Computed values

Within HSE06, a Li-for-Ga substitution neighboring a Ge-for-Ga substitution in wurtzite GaN (charge 0, spin 1/2, about Cs symmetry, nucleus: N with 4 Ga at 1.95 Å, 2.99 Å from the atom with the most spin) is found to have an isotropic ¹⁴N hyperfine coupling a of 3.98 MHz, an axial ¹⁴N hyperfine coupling b (A∥ = a + 2b) of 2.57 MHz, a quadrupole coupling eQVzz/h of ¹⁴N of 0.29 MHz, a field-gradient asymmetry η of 0.33, a net spin on the atom (in its Voronoi cell) of 0.045 electrons and a net s spin on the atom (in its PAW sphere) of 0.002 electrons. Within HSE06, C on N's site next to Mg on Al's site in wurtzite AlN (P63mc) (charge -1, spin 1/2, about C3v symmetry, nucleus: N with 4 Al at 1.88 to 1.92 Å, 2.94 Å from the atom with the most spin, mean of 3 alike) is found to have an isotropic ¹⁴N hyperfine coupling a of 6.81 MHz, an axial ¹⁴N hyperfine coupling b (A∥ = a + 2b) of 2.14 MHz, a quadrupole coupling eQVzz/h of ¹⁴N of 0.12 MHz, a field-gradient asymmetry η of 0.07, a net spin on the atom (in its Voronoi cell) of 0.039 electrons and a net s spin on the atom (in its PAW sphere) of 0.003 electrons. N on the B site neighboring a Mg-for-B substitution in hexagonal BN (at the measured lattice, charge 0, spin 1/2, about C1 symmetry, nucleus: N with 1 N at 1.39 Å and 2 B at 1.45 to 1.47 Å, 1.39 Å from the atom with the most spin) was studied in r²SCAN on HSE06 geometries (remark: in a test radical the isotropic part was over 25% off the all-electron value), where its isotropic ¹⁴N hyperfine coupling a equals 4.57 MHz and its axial ¹⁴N hyperfine coupling b (A∥ = a + 2b) equals 4.19 MHz.